C$_2$PZr$_4$ (No. 63) was studied in r2SCAN (remark: metallic, and in good metals electrons carry most of the heat), where its bulk modulus divided by modulus of rigidity equals 1.62, its longitudinal sound velocity v$_L$ equals 7.14 km s⁻¹, its v$_t$ equals 4.16 km s⁻¹, its mean sound velocity v$_m$ equals 4.61 km s⁻¹, its Debye temperature T$_D$ equals 547 K and its κ$_L$,min equals 1.4 W m⁻¹ K⁻¹.

Within r2SCAN+rVV10, C$_{26}$H$_{22}$O$_{10}$ (No. 2) is found to have a formation energy relative to the convex hull of 191 meV/atom, a cohesive energy of 5.20 eV per atom and a density of 1.48 g/cm3.